Formula, Symmetry, Case, Theory, Remark, Result
monoclinic hafnium oxide, "P2₁/c, #14", "boron in an interstitial position (Bᵢ), charge +3, C1 symmetry, local vibrational mode: the highest of 3", r²SCAN, "its lab check passed, but had no case like this; the structure may be metastable in r2SCAN", harmonic vibrational frequency 1103 cm-1; harmonic wavenumber ν̃ after ¹¹B → ¹⁰B isotope substitution of the defect boron atom 1145 cm-1; ¹⁸O-labelled mode wavenumber in the harmonic approximation (label replacing one ¹⁶O at 1.43 Å from the B of the defect) 1094 cm-1
Si(110) with adsorbed H covering the rest of the surface, -, "band of the Si-H stretch of SiH bonded to three Si (3 modes per cell) at the reacting site before the step SiH2Cl* → SiH* + HCl(g) (at two bonded surface atoms (Si-SiH2Cl and Si-H)), computational cell 1.3 nm² in area", rev-vdW-DF2, -, intensity-weighted band centre (harmonic) 2078 cm-1
hydroxylated (101) face of α-cristobalite SiO₂ with 4.9 OH nm⁻² present as single silanols, -, "band of the O-H stretch of hydrogen-bonded OH bonded to Si (the lower in wavenumber of 2 such; one mode per cell) at the reacting site after the step O-H* + SiPh(OMe)3 → O-SiPh(OMe)2* + MeOH, computational cell 1.6 nm² in area", rev-vdW-DF2, such values missed their lab check in r2SCAN+rVV10; the product may have lower forms, harmonic frequency 3212 cm-1
β-Si₃N₄(0001) covered with NH₂ (6.0 nm⁻²) and NH (6.0 nm⁻²), -, "band of the N-H stretch of weakly hydrogen-bonded NH bonded to two Si (2 modes per cell) at the reacting site before the step Mo(CO)6 → Mo(CO)5* + CO, computational cell 1.5 nm² in area", r2SCAN+rVV10, such values missed their lab check in r2SCAN+rVV10, intensity-weighted band centre (harmonic) 3394 cm-1; harmonic band position after H → D exchange 2479 cm-1
(0001)-oriented α-Al₂O₃ with a hydroxylated surface (15.3 bridging OH sites/nm²), -, "loss peak (mostly the O-H stretch of OH bonded to two Al; the higher in wavenumber of 2 such) in the infrared difference spectrum (after less before, reacting groups only, field normal to the surface, 20 cm-1 line width) of the step O-H* + HfCl4 → O-HfCl3* + HCl, computational cell 1.4 nm² in area", r2SCAN+rVV10, such values missed their lab check in r2SCAN+rVV10; the product may have lower forms, harmonic frequency 3865 cm-1